DFT results

formula  space group  theory  remark  energy relative to the composition-weighted average of Pb2TeSe and Pb2TeS in their Pmmm forms [meV per atom]
Pb6Te3SeS2  Pmmm  HISS  doubtful: the cell and its end members may not have kept one structure  7.59